r2SCAN+rVV10 predicts that the etch step *AlCl + HF(g) → *AlCl-F + H (on 1 O) (HF splitting its H-F bond) on chlorinated α-Al2O3(0001), with 5.1 terminal Cl and 5.1 bridging OH per nm² (1.37 nm² cell) has a ZPE correction to E_ads (before reaction) of 0.06 eV and a ΔZPE_rxn (separated reactants → product) of 0.12 eV.
TASK predicts that a Ge vacancy near the interface of SiO2 on relaxed Si0.25Ge0.75(001) (9.0 Å into the Si0.25Ge0.75 from interface 2, at a site bonded to 3 Ge + 1 Si) (remark: one site in one model; a nearby site is lower; a lower state of another sort isn't counted; not converged with the cell's size; the same calculation in HSE06 missed its lab check) has a -1/-2 CTL relative to the Si0.25Ge0.75 VBM of 0.40 eV.
PBE0-D3(BJ) on r2SCAN+rVV10 geometries gives the reaction Si-H + HBr → Si-Br + H2 of one molecule with one Si-H bond in hydrogenated amorphous silicon carbonitride (SiCN:H) with 21% H (modelled as Si46N32C26H28) (at one 1.49 Å bond picked as typical, with the attacked Si bonded to 1 H, 1 N and 2 C, and the leaving H to 1 Si) (remark: the glass is a bond-switching model; this glass's gap and easiest reactions may be those of defects) a computed E_LUMO − E_HOMO at Γ for the starting cell without the molecule of 4.64 eV, a computed Eg(Γ) of the cell in the reactant complex of 4.64 eV, a computed transition-state band gap at Γ of 4.59 eV and a computed Γ-point electronic gap of the cell in the reaction's final state of 4.64 eV.
scalar-relativistic ωB97M-V gives the isolated neutral Ta–Pb diatomic system (lowest electronic state found, unrestricted calculation) (remark: unlike r2SCAN's) a 2M_S at R = 1.6 Å of 1.
r2SCAN with HSE06 band edges gives Bi incorporated on the S sublattice in zincblende zinc sulfide [#216] (under the most favourable growth conditions for the dopant, Δμ_Bi = 0 eV and Δμ_S = -1.97 eV relative to the elemental phases) (remark: not checked against measurements) an E_form at the VBM (q = +2) of 0.42 eV, an E_form at the VBM (q = +1) of 1.00 eV, an E_form at the VBM (q = 0) of 2.22 eV, an E_form at the VBM (q = -1) of 4.09 eV and a formation energy with the Fermi level at midgap of 2.22 eV.
HSE06//r2SCAN+rVV10 gives a single F adatom on bare rutile TiO2(110) (remark: the same calculation in r2SCAN+rVV10 missed its lab check on barriers; it may desorb before it hops; the program warned about an electronic state; may depend on the cell and k-mesh; depends on the slab's thickness) a lowest hopping diffusion barrier of 1.482 eV and a hopping diffusion barrier along the second easiest direction of 2.629 eV.
PBEsol on HSE06 geometries gives B on Si's site next to Mg on Si's site in 4H-SiC [P63mc] (4H polytype, charge +1, spin 1, on the quasi-cubic site of Si and the quasi-cubic site of Si, about C1 symmetry, nucleus: Mg with 4 C at 2.15 to 2.29 Å, part of the defect, 2.15 Å from the atom with the most spin) a Voronoi spin population of the atom of 0.077 electrons.
r2SCAN+rVV10 predicts that a single W adatom on Ru(0001) with 0.25 ML Pd substituted into the top layer (remark: the added element's arrangement is assumed) has a shortest adatom–Ru bond length at the global-minimum site of 2.33 Å, a had at the global-minimum site (zero at the clean surface's outermost atom) of 1.50 Å, a Bader partial charge at the energetically preferred site of 0.52 e and an adatom local spin magnetic moment, magnitude, by Hirshfeld analysis at the energetically most favourable site of 0.00 μ_B.
harmonic transition-state theory on r2SCAN+rVV10//rev-vdW-DF2 gives the reaction Mo((CH3)3CN)2(N(CH3)2)2* → Mo((CH3)3CN)(N(CH3)2)2* + (CH3)3CN* on Mo(321) precovered with 1.8 (CH3)3CN per nm² (1.67 nm² cell) (remark: the same calculation in rev-vdW-DF2 missed its lab check on clean surfaces' barriers; may be too fast, as any rise to the separated fragments isn't counted) a log10 of the reactive sticking coefficient at 300 °C, neglecting site blocking by the layer of 0.0.
LAK on r2SCAN geometries predicts that an O atom (bonded to 4 In; 3.51 Å from the defect) at an O vacancy with one H 3.7 Å away (charge -1; as H on metal; the missing O was bonded to 2 In and 1 Ga; the metals nearest to the vacant site are In at 2.0 Å, In at 2.0 Å, In at 3.4 Å, In at 3.4 Å and In at 3.5 Å) in amorphous In-Ga oxide (In:Ga = 3:1) (remark: such values missed their lab check; a learned potential made the glass; metals trap two of the electrons, and in HSE06 such forms are almost never as stable as charge +1) has a ¹⁷O quadrupole coupling C_Q (eQV_zz/h) of 1.12 MHz.
rev-vdW-DF2 gives the band of the C-C stretch of CH bonded to two C (mixed with the bend of CH bonded to two C; the 3rd highest in wavenumber of 4 such; one mode per cell) at the reacting site after the step O-H* + SiPh(OMe)3 → O-SiPh(OMe)2* + MeOH on a-SiO2 surface at a coverage of 4.1 OH/nm² (simulation cell of 1.5 nm²) (remark: not checked against measurements; one small patch, and a learned potential made the glass; the product may have lower forms) an IIR per cell (E ⊥ surface) of 0.0 km/mol.
DFT-r2SCAN predicts that a Zn atom (bonded to 3 O and 1 H; to 5 O without the defect; 1.68 Å from the defect) at an O vacancy holding two H (charge 0; as two H on metals; the missing O was bonded to 2 Ga and 1 Zn; nearest metals Ga at 1.8 Å, Zn at 2.0 Å, Ga at 2.8 Å, Zn at 3.2 Å and Zn at 3.3 Å) in amorphous Ga-Zn mixed oxide with a molar Ga-to-Zn ratio of 1:5 (remark: not checked against measurements; a learned potential made the glass; includes a lasting rearrangement of the glass; with the core hole its sign may differ) has an initial-state Zn 1s core-level shift (CLS) from the mean Zn binding energy in the defect-free film of 0.36 eV and an initial-state Zn 1s core-level binding energy shift relative to the same atom in the defect-free structure of 0.48 eV.
HSE06 on r2SCAN geometries predicts that a Ga atom (bonded to 5 O at 1.79 to 2.27 Å) in amorphous oxide with a metal composition of In:Ga:Zn = 1:3:6 (pristine, quenched model 5) (remark: such values missed their lab check; a learned potential made the glass; the sign means little, as η is near 1) has a ⁷¹Ga quadrupolar coupling constant C_Q of 28.9 MHz.
DD-PBE0 on HSE06 geometries gives F incorporated on the O sublattice adjacent to Y incorporated on the Ge sublattice in α-quartz germanium dioxide (charge -1, spin 1/2, about C1 symmetry, nucleus: F with 1 Y at 2.16 Å and 1 Ge at 2.17 Å, part of the defect, 2.17 Å from the atom with the most spin) (remark: this charge is never the stable one) an isotropic part of the fluorine-19 hyperfine coupling of 634 MHz, a ¹⁹F dipolar hyperfine coupling T (A∥ = A_iso + 2T) of 216 MHz and a Voronoi spin population of the atom of 0.129 electrons.
r2SCAN+rVV10 gives the band of the rock of CH3 bonded to N (mixed with the rock of CH3 bonded to C; the 3rd highest in wavenumber of 3 such; 2 modes per cell) at the reacting site after the step Hf(NEtMe)4 → Hf(NEtMe)3* + NEtMe* on pristine β-Si3N4(0001) (simulation cell of 1.5 nm²) (remark: such values missed their lab check in r2SCAN+rVV10; the product may have lower forms) an intensity-weighted mean harmonic frequency of 1069 cm^-1.
HSE06 ΔSCF on r2SCAN+rVV10 geometries gives a surface O atom (bonded to H and 2 Hf; accepting an H bond from O, donating an H bond to O; 0.2 Å below the adsorbate-free surface's top heavy atom) beside reacted HCOOH (split into CHO2 (on Hf) and H (on O)) on hydroxylated monoclinic HfO2(001) surface (7.6 bridging OH/nm²) (areal coverage of 0.95 per square nanometer) (remark: its lab check passed, but had no case like this; other products may be lower) an O 1s binding energy (referenced to the vacuum level of the adsorbate-free surface, calibrated to one measured line) of 536.53 eV and an O 1s CLS relative to the substrate component of 1.22 eV.